{"formula": "Wulff-shaped particle of α-PbO2-type (Pbcn) TiO2", "case": "with H2O at Δμ = -1.0 eV (relative to the free molecule, 0 K), neglecting all but bulk and surface energies", "xc": "one-shot HSE06 on r²SCAN+rVV10 orbitals and geometries", "remark": "the same calculation in r2SCAN+rVV10 missed its lab check; probably wrong, as the bulk phases come out in the wrong order", "equivalent sphere diameter above which it is more stable than the rutile (P42/mnm) phase (at that phase's density) [nm]": 43}